Calculated properties

r²SCAN gives trigonal Ga1 Mn3 V2 [P-3m1, #164] a shear elastic modulus of 77 GPa and an elastic modulus of 179 GPa.
r²SCAN predicts that tetragonal Ge3 Mo1 Ti4 [I4/mcm, #140] has a shear elastic modulus of 83 GPa and an elastic modulus of 212 GPa.
r²SCAN predicts that tetragonal Ge1 Mn2 Ru1 [I-4m2, #119] has a shear elastic modulus of 74 GPa and an elastic modulus of 191 GPa.
r²SCAN gives Mn2ZnGa [P4/mmm] a shear elastic modulus of 57 GPa and an elastic modulus of 141 GPa.
r2SCAN+rVV10 predicts that tetragonal O2 Pb1 Zr2 [I4/mmm, #139] has a shear elastic modulus of 44 GPa and an elastic modulus of 118 GPa.
r²SCAN gives orthorhombic Mg3 Zr5 [Pmm2, #25] a shear elastic modulus of 28 GPa and an elastic modulus of 74 GPa.
r²SCAN gives tetragonal Mn1 Pd4 [I4/m, #87] a shear elastic modulus of 54 GPa and an elastic modulus of 146 GPa.
r²SCAN gives tetragonal Nb3 Si2 [P4/mbm, #127] a shear elastic modulus of 121 GPa and an elastic modulus of 304 GPa.
r2SCAN+rVV10 gives Hg2CdTeSe2 [Imm2] a shear elastic modulus of 13 GPa and an elastic modulus of 36 GPa.
r2SCAN+rVV10 gives gamma-copper(I) bromide a shear elastic modulus of 11 GPa and an elastic modulus of 30 GPa.
r²SCAN gives Zn35MnO36 [P3m1] a shear elastic modulus of 41 GPa and an elastic modulus of 113 GPa.
r²SCAN predicts that rhombohedral Al3 Ge3 La1 [R-3, #148] has a shear elastic modulus of 42 GPa and an elastic modulus of 103 GPa.
r2SCAN+U gives orthorhombic Ca1 O11 Ti5 [Pnma, #62] a shear elastic modulus of 75 GPa and an elastic modulus of 196 GPa.
r2SCAN+U gives cubic Ni7 O8 [Fm-3m, #225] a shear elastic modulus of 99 GPa and an elastic modulus of 252 GPa.
r2SCAN+rVV10 gives orthorhombic Br4 Rb2 Sr1 [Pbam, #55] a shear elastic modulus of 8 GPa and an elastic modulus of 20 GPa.
PBEsol predicts that tetragonal Cd8 Co1 Te32 Zn23 [P-42m, #111] has a shear elastic modulus of 21 GPa and an elastic modulus of 54 GPa.